compound  space group  system  method  remark  result
Sc6S5  C2/m  (110) surface, 5.2 Å film  DFT-r2SCAN  -  density of electronic states g(E) within roughly 0.2 eV on either side of the Fermi level 0.759 states/eV per atom
chalcopyrite ZnSiAs2  I-42d  Mn substituting for Si, 1 in 10  r²SCAN+rVV10  -  total spin moment per cell 3 μ_B; largest local magnetic moment (spin contribution) 3.697 μ_B
orthorhombic ordered W0.5Mo0.5SSe  Pmn21  tantalum on the tungsten site, 1 in 4  DFT-PBEsol  doubtful: it includes the strain energy of another functional's geometry  ΔE_sub -0.6 eV
orthorhombic Zr6Bi2SbO6  Fmmm  -  DFT-r2SCAN  -  average distance d_avg from Sb to the 22 nearest atoms 3.442 Å
tetragonal V4Ru4Ir5  I4/m  (101) slab, 10.5 Å film  rev-vdW-DF2  -  computed band gap Eg 0.0 eV
hexagonal BaAu3Bi3  P63/m  (0001) slab, 9.6 Å film  PET-MAD-S 1.6 (machine-learned potential)  -  surface energy 0.5 J/m²
orthorhombic Sc2SbBi  Pbcm  (010) slab, 7.2 Å film  DFT-r2SCAN  -  mean nearest-neighbor separation 2.912 Å; z_max − z_min of the slab's atomic positions 5.936 Å; separation of the closest pair of atoms 2.883 Å
alpha-lead(II) oxide  P4/nmm  cadmium on the lead site, 1 in 16  DFT-r2SCAN  doubtful: it includes the strain energy of another functional's geometry  ΔE_sub 0.9 eV